According to optB88-vdW//rev-vdW-DF2, SiClF(ads) → SiF(ads) + Cl(ads) on Si-terminated NbSi2(10-12) (remark: the same calculation in rev-vdW-DF2 missed its lab check) has an Ea from the adsorbed reactant of 0.30 eV. At the r2SCAN meta-GGA level, an O atom (bonded to 2 In and 1 Ga; 3.91 Å from the defect) at interstitial H (charge -1; as a hydroxyl; nearest metals Ga at 2.3 Å, In at 2.5 Å, In at 2.8 Å, In at 3.1 Å and In at 3.4 Å) in In-Ga-O in the amorphous phase (In:Ga at. ratio 1:1) (remark: not checked against measurements; a learned potential made the glass; metals trap two of the electrons, and in HSE06 such forms are almost never as stable as charge +1; includes a lasting rearrangement of the glass; without the cell's charged background, about 0.2 eV higher per unit of positive charge; with the core hole its sign may differ) shows an initial-state oxygen 1s core-electron binding energy minus its mean value in the film without defects of -0.32 eV and an initial-state O 1s core-level binding energy shift relative to the same atom in the defect-free structure of 0.11 eV. At the HSE06 hybrid DFT level, Ge incorporated on the Si sublattice paired with an O self-interstitial in alpha-quartz silicon dioxide (charge -1, spin 1/2, about C1 symmetry, nucleus: O with 2 Si at 1.59 to 1.62 Å, 4.49 Å from the atom with the most spin) shows an isotropic part of the ¹⁷O hyperfine tensor of -8.38 MHz, a ¹⁷O dipolar hyperfine coupling T (A∥ = a_iso + 2T) of -2.32 MHz, an eQV_zz/h at the ¹⁷O nucleus of -5.91 MHz, a quadrupole asymmetry parameter of 0.02, a site spin magnetisation (Voronoi-cell integration) of 0.013 electrons and an integrated s spin density inside the atomic PAW sphere of 0.001 electrons. According to r²SCAN+rVV10, the reaction Sn* + 4 F* + Si(CH3)3(OCH3)(g) → Sn vacancy + SnF3(OCH3)(g) + SiF(CH3)3(g) at a top Sn atom (originally bonded to 5 O and 1 F) on fluorinated (110)-oriented rutile SnO2 with a surface fluorine concentration of 9.3 atoms nm⁻² (surface unit cell of 1.29 nm²) (remark: this method missed its lab check on which materials etch; sensitive to the slab's thickness) has a net reaction energy per atom removed of 5.63 eV. At the B3LYP-D4/C-PCM with 12 explicit outer waters level, the aqueous [Ti(C2H5O2)(OH)3] complex (trigonal bipyramidal, singlet, ligand bound by 1 alcohol O and 1 alcohol OH, protonated at coordinated alcohol O; ligand, in any protonation state: ethylene glycol) shows a mean bond length from Ti to the ligand's alcohol O of 1.879 Å, a mean bond length from Ti to the ligand's alcohol OH of 2.318 Å, a mean Ti–OH bond distance of 1.834 Å, a number of hydrogen bonds donated to outer-sphere water molecules of 4 and a number of hydrogen bonds donated to the solute by outer-shell water molecules of 4. According to r²SCAN-D4//ωB97X-D3(BJ), the gas-phase dissociative electron attachment e⁻ + HfCpMe2 → HfCpMe⁻ + CH3 (remark: not checked against measurements) has a thermochemical threshold Eth(0 K) of 2.60 eV. At the RPBE ΔSCF on r²SCAN+rVV10 geometries level, an F atom (bonded to 3 Ru of the surface; one of 2 alike) of reacted NF3 (split into N (on Ru) and 3 × F (on Ru)) on uncovered (0001) face of ruthenium (coverage 0.99 × 10¹⁴ cm⁻²) (remark: its lab check passed, but had no case like this; other products may be lower) shows a F 1s BE (vs. EF, one-point calibration to experiment) of 683.14 eV. At the CCSD(T)//ωB97X-D3(BJ) level, dissociative electron attachment to gas-phase SnF3I yielding SnF2I⁻ + F (remark: not checked against measurements) shows a thermochemical threshold Eth(0 K) of 0.61 eV. At the transition-state theory on rev-vdW-DF2//r²SCAN+rVV10 level, the reaction MoF6 → MoF5* + F* at a full inhibitor layer of trimethoxy(propyl)silane (bound by Si(nPr)(OMe)3 → SiC5H13O2* + CH2O* + ½ H2; 2.0 per nm²) on clean (110) facet of W (at a gas pressure of 10 Pa, in a 1.48 nm² simulation cell) (remark: not checked against measurements; from a constrained structure, not a true saddle; the adsorbed precursor is ionized, so this holds only at about one per cell; the inhibitors move aside, over an unknown barrier; the product can fall back, so it assumes a further step that takes 1 s; with estimated vibrations) shows a base-10 logarithm of the per-site net rate in s⁻¹ at 250 °C, assuming no competing reactions of 2.2, a base-10 logarithm of the per-site net rate in s⁻¹ at 400 °C, assuming no competing reactions of 1.4 and a base-10 logarithm of the per-site net rate in s⁻¹ at 550 °C, assuming no competing reactions of 0.4. According to scalar-relativistic r²SCAN, a pair of neutral Mn and As atoms in vacuum (spin treatment: unrestricted, state: lowest found) has a net unpaired electron count at an internuclear distance of 0.6 Å of 0.00, a net unpaired electron count at an internuclear distance of 0.7 Å of 0.00, a net unpaired electron count at an internuclear distance of 0.8 Å of 2, a net unpaired electron count at an internuclear distance of 0.9 Å of 2, a net unpaired electron count at an internuclear distance of 1 Å of 2 and a net unpaired electron count at an internuclear distance of 1.2 Å of 2. At the rev-vdW-DF2 level, the reaction HCl* + O* → OH* + Cl* on Co/Si-terminated CoSi2(110) (remark: this method missed its lab check; a lower minimum lies just before the saddle; the top lies below the separated reactants or products) shows an E_act vs. separately adsorbed reactants of -0.20 eV. According to ωB97M(2)//PBE0-D3(BJ), the gas-phase reaction Rh(thd)(CO)2 → Rh(CO)2 + thd (thd: 2,2,6,6-tetramethyl-3,5-heptanedionato) (remark: not checked against measurements) has a ΔH_diss(298 K) of the bond of 442.1 kJ/mol. At the r²SCAN+rVV10 level, a shorted capacitor of polar (Pca21) Hf0.5Zr0.5O2 (001) on W(110) and under Mo(110) (8 cation planes thick, ordered alloy, bcc W and bcc Mo strained to fit the film, abrupt single-domain model, polarization counted from cubic fluorite, polarized toward the top interface, planes counted from the interface that the polarization points away from) (remark: not checked against measurements) shows a DOS at the Fermi level in cation layer 7 of 0.0074 per eV per cation and a DOS at the Fermi level in cation layer 8 of 0.14 per eV per cation. According to r²SCAN-D4//ωB97X-D3(BJ), the gas-phase dissociative ionization e⁻ + IrCp(CO)(NMe3) → IrCp(NMe3) + CO⁺ + 2 e⁻ (remark: not checked against measurements) has a thermochemical threshold Eth(0 K) of 16.95 eV. According to PBEsol (partly with r²SCAN force constants) + T-matrix and Boltzmann transport, Mo incorporated on the Ga sublattice in zincblende gallium(III) arsenide (defect conc. 1E20/cm3, q = +1, 2 unpaired e⁻, excl. free-carrier scattering) (remark: the same calculation in r2SCAN missed its lab check on dopants that give free carriers; leaves out scattering by the defect's spin or reorientation; from a small supercell, whose images affect the defect strongly) has an average mass-only phonon-defect scattering rate at 0.5 THz of 0.0020 ns⁻¹, an average mass-only phonon-defect scattering rate at 1 THz of 0.045 ns⁻¹, an average mass-only phonon-defect scattering rate at 1.5 THz of 0.56 ns⁻¹, an average mass-only phonon-defect scattering rate at 2 THz of 4.7 ns⁻¹, an average mass-only phonon-defect scattering rate at 3 THz of 4.1 ns⁻¹ and an average mass-only phonon-defect scattering rate at 4 THz of 1.0 ns⁻¹. At the HSE06 hybrid DFT level, V_Se–C_Se vacancy–substitution complex, coplanar, in isolated monolayer 2H-WSe2 (remark: such values missed their lab check) shows a (+1/0) donor level above the valence band of -0.21 eV, a (+1/0) donor level below the conduction band of 2.28 eV, a vacuum-referenced (+1/0) charge transition level of -5.68 eV, a (0/-1) acceptor level above the valence band of 1.14 eV, a (0/-1) acceptor level below the conduction band of 0.93 eV and a vacuum-referenced (0/-1) charge transition level of -4.33 eV.